Simulation summary

With HSE, we obtain for a Mn_Ge center in ilmenite-type zinc metagermanate in R3̄, no. 148 (1 in 8) a lattice constant a of 4.961 Å, a lattice constant c of 13.89 Å, a mean distance from the doped site to its 6 nearest neighbours of 1.894 Å and a change in volume per atom of -0.144 %.
With GGA-PBEsol, we obtain for a film, in (100) orientation, of Ba₂CdB₂O₆ (about 8 Å thick, with Sr for the outermost Ba) an ionization potential of 4.77 eV.
With GGA-PBEsol, we obtain for Hf₄C₂SbAs in P6̄m2, no. 187 (remark: without LO-TO splitting) a highest zone-center phonon frequency of 565 cm⁻¹.
With SOGGA, we obtain for a (0 0 1) slab of Co₅Ga₆ in Immm, no. 71 (12.0 Å film) a density of states within about 0.2 eV of the Fermi level of 0.550 states/eV per atom.
With HSE, we obtain for a (0 1 0) slab of Cs₂PbZn₂S₄ in C2/m, no. 12 (6.1 Å film) a theoretical band gap of 2.62 eV.
Calculations on Al substituting for Sn in Ag2FeSnS4 in Fmm2 (1 in 4) with MS1 yield a theoretical widest gap near the Fermi level of 0.639 eV and a theoretical gap between filled and empty levels of 0.000 eV.
Calculations on a Mn_Sr⁰ center in SrCaMnO₄ in I4mm, no. 107 (28-atom cell) with optB88-vdW yield a net spin moment of the cell of 5 μB and a largest spin moment on one atom of 4.440 μB.
With r2SCAN+SOC, we obtain for a neutral Sb vacancy (site 1 of 2) in In7As5Sb2 in Cm (42-atom cell, from the pure elements) (remark: doubtful: it includes the strain energy of another functional's geometry) a formation energy of 1.98 eV.
Calculations on MnBi₂GeS₆ in R3, no. 146 with rMS-RPBEl (remark: not the ground state; doubtful: the moment doesn't fit the electron count, so bands are partly filled on this k-mesh) yield a largest spin moment on one atom of 3.283 μB.
Calculations on a (1 0 0) slab of Li₂AcBS₄ in I4̄2m, no. 121 (9.5 Å film) with r2SCAN+D3(BJ)-ATM yield a surface energy of 0.95 J/m².
Calculations on a (1 0 0) slab of WRhNi₆ in I4/mmm, no. 139 (9.1 Å film) with r²SCAN yield a net magnetic moment of 0.24 μB per atom.
Calculations on In substituting for Ti in BaTiO3 in Amm2 (1 in 8) with HSE (remark: doubtful) yield a net spin moment of the cell of 1 μB.
In experiments on MgTe (phase not stated), the band gap is 3.49 eV. Calculations on NiAs-type magnesium telluride with HISS yield a theoretical band gap of 1.84 eV.
With r2SCAN+rVV10, we obtain for a (0 1 0) slab of Zr₆FeCo₅ in Cmmm, no. 65 (20.0 Å film) a surface energy of 2.25 J/m².
Calculations on the (110) surface of Ca4O3F2 in C2/m (12.6 Å film) with HSE yield an electron affinity of 1.35 eV.
Calculations on YBiO₃ in R3c, no. 161 with HSE yield a lattice constant a of 6.052 Å and a lattice constant c of 15.20 Å.
With r²SCAN, we obtain for Ag₄Zn₄In₃Ga in P3m1, no. 156 a theoretical band gap of 0.00 eV.
Calculations on dipalladium silicide in P31m, no. 157 with GGA-PBEsol yield a lattice constant a of 6.456 Å and a lattice constant c of 3.458 Å.
With r²SCAN, we obtain for a (112̄0) slab of BaSrTe₂ in R3m, no. 160 (7.0 Å film) a surface energy of 0.56 J/m².
With r²SCAN, we obtain for a Ga_Si center in Ti₂RhSi₂ in P4/mbm, no. 127 (1 in 12) a substitution energy of 0.81 eV.
Calculations on a Ti_Nb⁰ center (site 2 of 5) in TiNb₁₄Al in P4/mmm, no. 123 (32-atom cell) with rev-vdW-DF2 yield a density of states within about 0.4 eV of the Fermi level of 1.230 states/eV per atom.
With r²SCAN, we obtain for Mo substituting for V (site 2 of 3) in Ba5V5O14 in P-3m1 (1 in 5) a substitution energy of 2.56 eV.
Calculations on the (11-20) surface of Sn3Ge4C in P3m1 (6.1 Å film) with HISS yield a work function of 4.42 eV.
Calculations on a Mn_La⁰ center in LaMnGe in P4/nmm, no. 129 (24-atom cell, from the pure elements) with HSE (remark: doubtful: it includes the strain energy of another functional's geometry) yield a formation energy of 1.28 eV.
With r2SCAN+D3(BJ), we obtain for a V_Rh⁰ center (site 4 of 4) in Rh₇In₃ in P1̄, no. 2 (30-atom cell, In-rich) a formation energy of 1.11 eV.
With HSE, we obtain for a Sb_As center (site 3 of 3) in La₂Cu₃AuAs₄ in C222, no. 21 (1 in 12) a density of states within about 0.4 eV of the Fermi level of 0.141 states/eV per atom.
With PBEsol+D3(BJ), we obtain for a (0 0 1) slab of CaZnP in C2/m, no. 12 (6.3 Å film) a theoretical band gap of 0.92 eV.
With EAM (force field), we obtain for a (0 1 0) slab of Ta₆W₅Mo in Immm, no. 71 (13.6 Å film) a surface energy of 2.25 J/m².
With HSE, we obtain for a V_W⁰ center (site 1 of 2) in W₂MoAl₃N₆ in P3m1, no. 156 (48-atom cell, from the pure elements) (remark: doubtful: it includes the strain energy of another functional's geometry) a formation energy of 1.95 eV.
With AM05, we obtain for an Arᵢ⁰ center in MgH₄O₂Br₂ in C2/m, no. 12 (27-atom cell) a theoretical widest gap near the Fermi level of 4.663 eV and a theoretical gap between filled and empty levels of 4.663 eV.
With HSE, we obtain for the (100) surface of AuAsTe in C2/m (11.9 Å film) a work function of 4.78 eV.
With BEEF-vdW, we obtain for Mn₃RuIn₄Sn₄ in P4, no. 75 (remark: doubtful: it includes the strain energy of another functional's geometry) a formation energy of 0.04 eV per atom.